First-principles data

Task: estimate the DFT (PBEsol) result for ordered Si0.5Sn0.5 in P3m1.
Answer: volume 27 Å³ per atom